Simulation summary

DFT (r2SCAN) run on wurtzite beryllium monoxide [P6_3mc], -1.2% [1-100] uniaxial strain finished: calculated minimum direct band gap = 8.584 eV; vs expt.: unstrained BeO (P63mc): band gap = 10.6 eV
DFT (r2SCAN) run on Rb2Ag2HfTe4 [C2/m], +2% biaxial strain in the (001) plane, other dimensions held finished: calculated minimum direct band gap = 0.191 eV
DFT (r2SCAN) run on Lu2 O12 Pb2 W2 Zn1 [R-3] finished: calculated minimum direct band gap = 2.866 eV
DFT (PBEsol) run on Mg3 Se2 Sn1 Te2 [R3m] finished: calculated minimum direct band gap = 1.153 eV
DFT (r2SCAN) run on As2 O1 Pb4 [I4mm] (remark: doubtful: the gap is so narrow that the bands may be crossed or inverted) finished: calculated minimum direct band gap = 0.429 eV
DFT (r2SCAN) run on Ag1 Ba1 La1 S3 [Cmcm] finished: calculated minimum direct band gap = 2.457 eV
rMS-RPBEl run on CH3F [P21/c] finished: calculated minimum direct band gap = 8.016 eV
hybrid DFT (HSE06) run on KLa2NbO6 [R3] finished: calculated minimum direct band gap = 5.412 eV, optical transition energy (median) = 9.759 eV
hybrid DFT (HSE06) run on Ge2 O4 Sn1 [Pmc2_1] finished: calculated minimum direct band gap = 2.339 eV
hybrid DFT (HSE06) run on titanite-type CaGe2O5 [C2/c], at 4 GPa finished: calculated minimum direct band gap = 4.881 eV, optical transition energy (median) = 12.33 eV
HSE06+D3(BJ) run on C10H10Cl4N2Pt [C2/m], under an applied pressure of 3 GPa finished: calculated minimum direct band gap = 2.171 eV
DD-RSH-CAM run on Na1 Nb1 O6 W1 [P-42_1m], -1% (001) biaxial strain finished: calculated minimum direct band gap = 4.981 eV